crystal  symmetry  system  theory  remark  result
zircon-type HfSiO4  -  H_i-N_O associate, in its lowest form at each charge  DFT-HSE06  not checked against measurements  transition level above the valence band top at a hydrostatic volume change of -1.5% (+2/0) 1.164 eV; transition level above the valence band top at a hydrostatic volume change of +1.5% (+2/0) 1.202 eV; transition level above the valence band top at -2% biaxial strain in the (001) plane (+2/0) 1.210 eV; transition level above the valence band top at +2% biaxial strain in the (001) plane (+2/0) 1.188 eV; transition level above the valence band top at -1% strain under uniaxial stress along [100] in the most favourable orientation (+2/0) 1.187 eV; transition level above the valence band top at +1% strain under uniaxial stress along [100] in the most favourable orientation (+2/0) 1.181 eV
monoclinic ZrO2  P21/c  Mg on Zr's site next to Sc on Zr's site, in its lowest form at each charge  DFT-HSE06  the pair may not be bound; its two charges lie on unlike sites or axes; not checked against measurements  transition level above the valence band top at a hydrostatic volume change of -1.5% (-1/-3) 1.700 eV; transition level above the valence band top at a hydrostatic volume change of +1.5% (-1/-3) 1.638 eV; transition level above the valence band top at -2% biaxial strain in the (001) plane (-1/-3) 1.818 eV; transition level above the valence band top at +2% biaxial strain in the (001) plane (-1/-3) 1.580 eV; transition level above the valence band top at -1% strain under uniaxial stress along [100] (-1/-3) 1.698 eV; transition level above the valence band top at +1% strain under uniaxial stress along [100] (-1/-3) 1.635 eV
baddeleyite-type HfO2  -  W_Hf-Sc_Hf associate, in its lowest form at each charge  DFT-HSE06  the supercell may bias an open shell's anisotropy; not checked against measurements  transition level above the valence band top at a hydrostatic volume change of -1.5% (+1/0) 3.074 eV; transition level above the valence band top at a hydrostatic volume change of +1.5% (+1/0) 3.041 eV; transition level above the valence band top at -2% biaxial strain in the (001) plane (+1/0) 3.171 eV; transition level above the valence band top at +2% biaxial strain in the (001) plane (+1/0) 3.013 eV; transition level above the valence band top at -1% strain under uniaxial stress along [100] (+1/0) 3.081 eV; transition level above the valence band top at +1% strain under uniaxial stress along [100] (+1/0) 3.010 eV
α-Al2O3  R-3c, No. 167  Ge_Al-Ge_Al associate, in its lowest form at each charge  DFT-HSE06  the pair may not be bound; its two charges lie on unlike sites or axes; not checked against measurements  transition level above the valence band top at a hydrostatic volume change of -1.5% (+2/0) 5.213 eV; transition level above the valence band top at a hydrostatic volume change of +1.5% (+2/0) 4.999 eV; transition level above the valence band top at -2% biaxial strain in the (001) plane (+2/0) 5.318 eV; transition level above the valence band top at +2% biaxial strain in the (001) plane (+2/0) 4.664 eV; transition level above the valence band top at -1% strain under uniaxial stress along [100] in the most favourable orientation (+2/0) 5.142 eV; transition level above the valence band top at +1% strain under uniaxial stress along [100] in the most favourable orientation (+2/0) 5.026 eV
cubic Y2O3  Ia-3, No. 206  O_i-Zr_Y associate, in its lowest form at each charge  DFT-HSE06  not checked against measurements  transition level above the valence band top at a hydrostatic volume change of -1.5% (+1/-1) 1.839 eV; transition level above the valence band top at a hydrostatic volume change of +1.5% (+1/-1) 1.834 eV; transition level above the valence band top at -2% biaxial strain in the (001) plane in the most favourable orientation (+1/-1) 1.855 eV; transition level above the valence band top at +2% biaxial strain in the (001) plane in the most favourable orientation (+1/-1) 1.822 eV; transition level above the valence band top at -1% strain under uniaxial stress along [110] in the most favourable orientation (+1/-1) 1.842 eV; transition level above the valence band top at +1% strain under uniaxial stress along [110] in the most favourable orientation (+1/-1) 1.846 eV
MgO  -  vanadium replacing magnesium, in its lowest form at each charge  DFT-HSE06  the supercell may bias an open shell's anisotropy; not checked against measurements  transition level above the valence band top at a hydrostatic volume change of -1.5% (+1/0) 3.739 eV; transition level above the valence band top at a hydrostatic volume change of +1.5% (+1/0) 3.694 eV; transition level above the valence band top at -2% biaxial strain in the (001) plane in the most favourable orientation (+1/0) 3.737 eV; transition level above the valence band top at +2% biaxial strain in the (001) plane in the most favourable orientation (+1/0) 3.666 eV; transition level above the valence band top at -1% strain under uniaxial stress along [110] in the most favourable orientation (+1/0) 3.695 eV; transition level above the valence band top at +1% strain under uniaxial stress along [110] in the most favourable orientation (+1/0) 3.661 eV
β-Ga2O3  C2/m, No. 12  Ga_i-Ca_Ga associate, in its lowest form at each charge  DFT-HSE06  not checked against measurements  transition level above the valence band top at a hydrostatic volume change of -1.5% (+2/0) 4.085 eV; transition level above the valence band top at a hydrostatic volume change of +1.5% (+2/0) 3.863 eV; transition level above the valence band top at -2% biaxial strain in the (001) plane (+2/0) 4.366 eV; transition level above the valence band top at +2% biaxial strain in the (001) plane (+2/0) 3.554 eV; transition level above the valence band top at -1% strain under uniaxial stress along [100] (+2/0) 4.021 eV; transition level above the valence band top at +1% strain under uniaxial stress along [100] (+2/0) 3.922 eV